SCAN+rVV10 gives CdAgY [C2/m] a cell volume per atom of 22.3 Å³/atom.
PET-OMat-S+D3(BJ) (machine-learned potential) predicts that C$_{3}$H$_{5}$N$_{9}$ [P-1] (under biaxial strain of +2% in the (001) plane) has a strain energy E$_{s}$ of 1.141 meV atom⁻¹ and a ⟨σ$_{∥}$⟩ (tension positive) of 0.828 GPa.
PBEsol predicts that Al$_{2}$Sr$_{4}$Ge$_{2}$AsP [Pm] has an E$_{onset}$ (α = 10 μm⁻¹) of 0.977 eV, a spectral reflectance at 589 nm of 46.63 %, a real refractive index (589 nm) of 3.946, a real refractive index (193 nm) of 1.153 and a 193 nm extinction coefficient of 1.864.
r²SCAN gives Y$_{2}$Co$_{2}$CSn$_{2}$ [C2/m] (remark: doubtful: this method may have relaxed the cell to another structure than the given one) an electronic density of states near the Fermi level (within about 0.2 eV) of 0.510 states/eV per atom.